First-principles data

ωB97M-V/SMD//B3LYP-D4 with no outer waters run on [TeO(C6H5O7)(OH)3]2− in water, octahedral, singlet, ligand bound by 1 alcohol O and 1 carboxyl O, protonated at carboxyl O; ligand, in any protonation state: citrate finished: Te partial atomic charge (IAO) = 2.78 e, ligand IAO charge, citrate = -2.22 e, oxo ligand charge (IAO) = -1.07 e, mean q_IAO per OH ligand = -0.50 e, intrinsic atomic orbital (IAO) charge of the most positive hydrogen = 0.415 e
ωB97M-V/SMD//B3LYP-D4 with no outer waters run on water-solvated [Te(HO2)(OH)3] complex, seesaw, singlet, ligand bound by 1 O, protonated at O; ligand, in any protonation state: peroxide finished: Te partial atomic charge (IAO) = 2.10 e, sum of IAO partial charges over the atoms of the HO2 ligand = -0.63 e, mean q_IAO per OH ligand = -0.49 e, intrinsic atomic orbital (IAO) charge of the most positive hydrogen = 0.419 e